Simulation summary

Compound & Space group & System & Theory & Remark & net magnetic moment μ [μB/atom] \\
\hline
Mn$_{3}$Zr$_{3}$Ge$_{2}$Si & - & slab cut parallel to the (10-10) plane, thickness: approx. 11 Å, indexing: ordered cell & vdW-DF2 & - & 0.7 \\
rhombohedral CrCsSe$_{2}$ & No. 166 & - & r2SCAN+rVV10 & - & 0.8 \\
Ni3Fe & P63/mmc & (0001) surface, 4.0 Å film & r2SCAN+rVV10 & doubtful & 1.4 \\
monoclinic VZrS$_{4}$ & No. 7 & (010) facet, d$_{slab}$ = 18.1 Å & DFT (PBEsol) & - & 0.2 \\
RuRh2Co & R-3m & (11-20) surface, 6.6 Å film & r2SCAN meta-GGA & - & 0.8 \\
monoclinic NiCo$_{5}$PdPt$_{5}$ & No. 8 & - & r2SCAN meta-GGA & - & 1.1 \\
Ba3FeRuO8 & R3m & - & MS-B86bl & - & 0.4 \\
trigonal Ni$_{8}$Co$_{3}$Fe & No. 162 & - & DFT-LDA & - & 1.0 \\
monoclinic AlCu$_{2}$Co & No. 12 & (010) facet, d$_{slab}$ = 6.7 Å & HSE06 hybrid DFT & - & 0.5 \\
rhombohedral CrAuTe$_{2}$ & No. 166 & (11-20) facet, d$_{slab}$ = 5.9 Å & HSE06 hybrid DFT & - & 0.8 \\
wüstite (iron monoxide) & - & - & r2SCAN meta-GGA & - & 2.0 \\
Rh2Pd13 & P-1 & (010) surface, 11.6 Å film & HSE06 hybrid DFT & - & 0.6 \\